Crystal, Symmetry, System, Functional, Remark, Result, measured
SnZnSSe, P3m1, "sheet, 1 layer", HSE06+BSE, -, binding energy Eb of the lowest-energy direct exciton 0.601 eV; energy of the first bright exciton 2.081 eV, -
L12 Pd3Ti, -, -, vdW-DF3-opt1, -, "near-Fermi-level density of states (DOS, window half-width ≈ 0.4 eV) 0.904 states/eV per atom", -
Hf4ZrSe8Te2, P3m1, -, HSE12s, -, "near-Fermi-level density of states (DOS, window half-width ≈ 0.4 eV) 0.121 states/eV per atom", -
Ca6PtO8 (calcium platinum oxide), No. 225, "neutral interstitial lithium atom (Li(i)), calculated in a cell of 30 atoms", GGA-PBEsol, -, reflectance at 589 nm 13.37 %; optical constant n at 589 nm 2.074; extinction coefficient at 589 nm 0.356; optical constant n at 193 nm 1.631; extinction coefficient at 193 nm 0.768, -
Ta-Pd-Sn compound TaPd11Sn4, No. 123, middle pair, GGA-PBEsol, -, binding energy Eb of the defect pair (negative for attraction) -0.038 eV, -
Bi2In4SeS, No. 22, -, HSE, -, computed Eg 0.00 eV, -
La3Mn2N5, Immm, "(010) surface, 5.6 Å film", GGA-PBEsol, not the ground state, computed Eg 0.00 eV, -
FeSr2O3F, No. 107, "neutral strontium vacancy (VSr) (next to 4 F and 5 O), 28-site supercell, all Δμ = 0 relative to the elemental phases", GGA-PBEsol, -, formation energy E_f 5.42 eV, -
LiMgN, F-43m, -, WC, -, formation energy per atom -0.85 eV/atom, -
ScMn6Sn6, P6/mmm, -, PBEsol+DMFT, -, largest long-lived d-shell local moment in the paramagnetic state 2.313 μ_B; largest instantaneous d-shell moment m_inst 2.844 μ_B, -
Al4PAs3, No. 6, "neutral arsenic vacancy (VAs) (site 3 of 3), 32-site supercell, all Δμ = 0 relative to the elemental phases", GGA-PBEsol, -, formation energy E_f 3.89 eV, -
In-Sn-Bi compound InSnBi, No. 156, "(11-20)-oriented surface, d_slab = 6.8 Å", r2SCAN+SOC, doubtful, "near-Fermi-level density of states (DOS, window half-width ≈ 0.2 eV) 0.333 states/eV per atom", -
Ti9MnGe7 (titanium manganese germanide), No. 143, two dopants in close proximity, HSEsol, doubtful: it includes the strain energy of another functional's geometry, binding energy Eb of the defect pair (negative for attraction) 0.100 eV, -
Sc2CdS4, Fd-3m, -, GGA-PBEsol, -, birefringence (ne − no) 0.000, -
Pb3S2Se, No. 71, -, DFT-LDA, doubtful: it includes the strain energy of another functional's geometry, formation energy per atom -0.58 eV/atom, -
4H-GeC, -, -, GGA-PBEsol, -, volume per atom 11.9 Å3/atom, -
In3Al5P8 (indium aluminum phosphide), No. 160, "antimony dopant on a phosphorus site (SbP) (site 1 of 8), 1 out of 24", GGA-PBEsol, -, substitution energy 1.19 eV, -
AlGa6BAs8, No. 6, "neutral arsenic on the aluminum site (AsAl), 64-site supercell, all Δμ = 0 relative to the elemental phases", r²SCAN, doubtful, formation energy E_f 2.95 eV, -
stannite HgCu2SiTe4, No. 121, -, r²SCAN, -, a 6.152 Å; unit-cell parameter c 11.84 Å, a = 6.095 Å (tetragonal)
W3FeB3, Cmcm, "V substituting for W (15-fold site), 1 in 18", r²SCAN, -, a 3.156 Å; b lattice parameter 8.429 Å; unit-cell parameter c 10.72 Å; average distance from the dopant site to its 15 nearest neighbors 2.580 Å; change in cell volume per atom -0.572 %, -
RhPd2Cu5, I4/mmm, -, PET-MAD-S 1.6 (machine-learned potential), -, G_VRH 46.66 GPa; VRH Young's modulus 127.5 GPa; elastic tensor component C11 220.3 GPa; elastic tensor component C12 104.9 GPa; elastic tensor component C13 153.9 GPa; elastic tensor component C33 168.8 GPa, -
Hf-Sc-Ru-Ga compound Hf3Sc3Ru4Ga2, No. 139, -, TM, -, volume per atom 17.0 Å3/atom, -
MgPb2Se3 (magnesium lead selenide), No. 164, "(10-10)-oriented surface, d_slab = 10.8 Å", r2SCAN+SOC, -, surface energy 0.42 J/m^2, -
MgV2O6 (magnesium vanadium oxide), No. 15, "(001)-oriented surface, d_slab = 10.8 Å", GGA-PBEsol, -, electron affinity (EA) 5.46 eV, -